Simulation summary

Compound & Symmetry & Case & Functional & Remark & Energy of formation [eV/atom] \\
\hline
CuAl4 & I4/mmm & - & PET-OMat-S (machine-learned potential) & - & -0.07 \\
NbVTi2Si4 & Pmmm & - & r²SCAN & - & -0.42 \\
ordered HfS1.5Se0.5 & - & free-standing 2D crystal & r²SCAN & - & -1.74 \\
ordered Hf0.5Zr0.5N & P4/mmm & P4/mmm ordering, 22% unlike pairs & PW91 & doubtful: it includes the strain energy of another functional's geometry & -2.00 \\
Cu2ZnO4 & I41/amd & - & DFT-LDA & - & -1.01 \\
MoReCo2P2 & Pmn21 & - & DFT-LDA & doubtful: it includes the strain energy of another functional's geometry & -0.61 \\
PtPd2Co3Si3 & Amm2 & - & GGA-PBEsol & - & -0.54 \\
ordered W0.75Mo0.25S3 & P4mm & - & WC & doubtful: it includes the strain energy of another functional's geometry & -0.07 \\
LaZrNO2 & Pmma & - & SevenNet-0 (machine-learned potential) & - & -2.62 \\
Li3Cr2NiO6 & C2/m & - & PBE+U & - & -2.12 \\
Cd5S2Se2Te & R3m & - & PET-OMat-S+D3(BJ) (machine-learned potential) & - & -0.54 \\
CoPt2Cu & R3m & - & PET-OMat-S (machine-learned potential) & - & -0.01 \\